Computed values

r2SCAN meta-GGA predicts that Ti_Ni at the Σ5 (310)[001] STGB of CsCl-type NiAl (Ni-site substitution at the loosest site, GB area per solute 0.78 nm²) (remark: not checked against measurements) has an energy of the segregated solute minus that of the solute on a substitutional site in bulk NiAl of -1.66 eV.